Simulation summary

formula  symmetry  system  functional  remark  result
clean TiN(100) slab  -  C atom (in C3H9Si; bonded to 3 H and Si, and to Ti of the surface) of reacted SiMe3Cl (split into C3H9Si (on N and Ti) and Cl (on Ti)), surface coverage 0.86 nm⁻²  PBEsol ΔSCF on r2SCAN+rVV10 geometries  its lab check passed, but had no case like this; other products may be lower  C 1s XPS peak position on a Fermi-referenced binding-energy scale calibrated with one measured line 284.99 eV
HfZrO4  Pc  Ti on Hf's site, polar orthorhombic phase, Hf and Zr in alternate (001) planes, charge 0  DFT (r2SCAN)  such values missed their lab check, which had only other elements  Zr 3d binding-energy shift from the defect-free crystal in the initial-state approximation (average of 2 atoms 3.4 Å from the defect center) 0.00 eV; Zr 3d binding-energy shift from the defect-free crystal in the initial-state approximation (average of 2 atoms 3.5 Å from the defect center) -0.04 eV; initial-state chemical shift of the hafnium 4f binding energy for one atom 3.5 Å from the centre of the defect, referenced to the perfect lattice 0.00 eV; initial-state chemical shift of the hafnium 4f binding energy for one atom 3.6 Å from the centre of the defect, referenced to the perfect lattice -0.12 eV; initial-state chemical shift of the zirconium 3d binding energy for one atom 3.7 Å from the centre of the defect, referenced to the perfect lattice 0.09 eV; initial-state chemical shift of the zirconium 3d binding energy for one atom 4.0 Å from the centre of the defect, referenced to the perfect lattice -0.09 eV
α-quartz silica  P3_221, #154  tin incorporated on the silicon sublattice neighboring boron incorporated on the silicon sublattice, q = -1  DFT (r2SCAN)  such values missed their lab check  initial-state chemical shift of the oxygen 1s binding energy for one atom 3.1 Å from the centre of the defect, referenced to the perfect lattice -1.01 eV; initial-state chemical shift of the silicon 2p binding energy for one atom 3.2 Å from the centre of the defect, referenced to the perfect lattice -1.00 eV; initial-state chemical shift of the silicon 2p binding energy for one atom 3.5 Å from the centre of the defect, referenced to the perfect lattice -1.08 eV; initial-state chemical shift of the silicon 2p binding energy for one atom 3.7 Å from the centre of the defect, referenced to the perfect lattice -0.91 eV; initial-state chemical shift of the silicon 2p binding energy for one atom 3.8 Å from the centre of the defect, referenced to the perfect lattice -1.18 eV; initial-state chemical shift of the silicon 2p binding energy for one atom 4.1 Å from the centre of the defect, referenced to the perfect lattice -0.85 eV
AlF3/α-AlF3(01-12) with one AlF3 unit added  -  reaction Al(Me2amd)2* + F* + H(Me2amd)(g) → Al(Me2amd)3* + HF(g) (Me2amd = N,N'-dimethylacetamidinate) at the added Al atom (originally bonded to 5 F), cell area 1.92 nm²  HSE06-D3(BJ)//r2SCAN+rVV10  not checked against measurements; a state may be metastable  ΔE_rxn for the ligand-uptake step 1.08 eV
wurtzite-type AlN with indium substituted on 33.3% of the cation sites  -  (0001) film, in-plane biaxial strain +3%, a single quasi-random Al32In16N48 configuration  DFT (r2SCAN)  the same calculation in r2SCAN+rVV10 missed its lab check  kt2 (electromechanical coupling) 11.1 %
Hf0.5Zr0.5O2:(Nb,N) in the polar Pca2₁ phase, 6.25% cation-site Nb and 3.12% anion-site N  -  cell relaxed to zero stress, single Hf15Zr15Nb2O62N2 SQS, lowest-energy polarization inversion path found with no imposed uniformity, 32 f.u.  HSE06 on r2SCAN+rVV10 geometries  -  theoretical E_g (at the transition state) 4.70 eV
gas-phase reaction WOBr3 → WOBr2 + Br  -  -  rev-vdW-DF2//PBE0-D3(BJ)  not checked against measurements; a ground state's spin is unsure  molar enthalpy of reaction at 298 K 323.8 kJ/mol
hydrogenated amorphous silicon nitride (a-SiN:H, 20 at.% H, Si44N62H26 supercell)  -  one Ar atom, saddle-point configuration at the bottleneck of a single glass model, ring made of 8 Si and 8 N, centered 1.36 Å from the nearest atom of the undeformed glass, closest gas–glass pair Ar–H at 2.22 Å  r2SCAN+rVV10  the glass is a bond-switching model  Ar Bader charge -0.05 e; max. atomic displ. (host atoms) 1.02 Å; E_strain (glass) 0.87 eV